La4PSb3 (space group Cmmm) was studied in HSE06 hybrid DFT (remark: doubtful: it includes the strain energy of another functional's geometry), where its ΔE<sub>f</sub> equals -1.6 eV/atom.